Simulation summary

We ran HSE06 hybrid DFT on Zr4AuAg (space group P4/mmm) (remark: without LO-TO splitting) and found that its highest Γ-point phonon frequency is 221 cm-1.
When SnGeSi₄ (space group #119) (strained +3.6% in shear between [110] and [001]) is calculated with r2SCAN meta-GGA, the strain energy is 6.157 meV per atom and the shear component of the stress tensor is 2.419 GPa.
We ran TM on YRhTe (space group #216) ((111) plane strained biaxially by -1.6%) and found that its atomic volume is 22 Å3/atom.
We ran PET-OMat-S (machine-learned potential) on Al₃PSb₂ (space group #119) (under 6 GPa pressure) and found that its atomic volume is 25 Å3/atom.
When HfMoNb₂Ge₂ (space group #107) is calculated with r2SCAN meta-GGA, the DOS within ~0.2 eV of EF is 0.598 states/eV per atom.
When Ba₂HfSe₄ (space group #139) ((001) plane strained biaxially by +1.5%) is calculated with PBEsol+D3(BJ), the theoretical band gap is 0.3 eV.
When ScIrCoIn (space group #119) is calculated with HSE06 hybrid DFT, the atomic volume is 16 Å3/atom.
When Rb₂PdTeSe (space group #44) is calculated with DFT (PBEsol), the elastic-constant Debye temperature TD is 150.2 K.